Computed values

* SnPbFeTaO6 (F-43m): PBE (remark: not the ground state; doubtful: it includes the strain energy of another functional's geometry) alloy formation enthalpy from the Fm-3m parent compounds Pb2FeTaO6 and Sn2FeTaO6 0.116 meV/atom